DFT results

Rh2CuAl3 [P-3m1] / PET-OMat-S (machine-learned potential) / lowest zone-center optical phonon frequency (negative if imaginary) 105.1 1/cm
Hf2RuCu [Fm-3m] / r²SCAN+D3(BJ)+SOC / N(E) within ~0.2 eV of EF 0.640 states/eV per atom / ⟨vF⟩ 3.747 10⁵ m/s